According to r²SCAN, rhombohedral AlBN2 (R3m) has a cell volume per atom of 8 Å3/atom.